compound  system  functional  remark  total energy difference with respect to the Pca2_1 ferroelectric film [meV per formula unit]
vacancy-compensated La-doped Pca2₁ ZrO$_2$, La on 6.25% of cation sites and vacancies on 1.56% of O sites  on a (001) polar-phase template at +1% epitaxial strain, in its own energetically favored orientation, one Zr$_{30}$La$_2$O$_{63}$ quasirandom configuration  r2SCAN+rVV10  not checked against measurements  -5.3